First-principles data

[PET-MAD, on structures that it relaxed and DFT didn't] (20-1)-oriented Sc6CN2 surface [C2/m] (remark: on (20−1), next to Sc): ΔE‡(N2* dissociation, MLIP//MLIP) = 1.26 eV, co-adsorption energy of neighbouring N2 fragments from a machine-learning interatomic potential at its own optimised geometries = -3.20 eV
[PET-MAD, on structures that it relaxed and DFT didn't] (110)-oriented FeCo4Ga3 surface [P4/mmm] (remark: on (110), next to Co and Fe): ΔE‡(N2* dissociation, MLIP//MLIP) = 0.55 eV, transition-state energy E_TS for dissociative adsorption of N2 (ML force field for both relaxation and energies) = -0.37 eV
[PET-MAD, on structures that it relaxed and DFT didn't] (110)-oriented VSiO3 surface [C2/c] (remark: on (110), next to V): ΔE‡(N2* dissociation, MLIP//MLIP) = 2.28 eV, transition-state energy E_TS for dissociative adsorption of N2 (ML force field for both relaxation and energies) = -0.18 eV, co-adsorption energy of neighbouring N2 fragments from a machine-learning interatomic potential at its own optimised geometries = -1.11 eV